First-principles data

Calculations on Ti3Ag2 (I4/mmm, tetragonal) with PET-OMat-S (machine-learned potential) yield a bulk modulus of 103 GPa.
Calculations on HfNbSe4 (P-3m1, trigonal) with r²SCAN+rVV10 yield a volume of 23.6 Å³/atom.